DFT results

compound  space group  method  remark  result
V2FePt5  Cmmm  PBEsol  doubtful  mean separation ⟨d⟩ between iron and its 12 closest neighbors 2.696 Å
Nb2CrFeRu2  C2/m  PBEsol  -  mean separation ⟨d⟩ between iron and its 12 closest neighbors 2.674 Å; mean separation ⟨d⟩ between ruthenium and its 12 closest neighbors 2.676 Å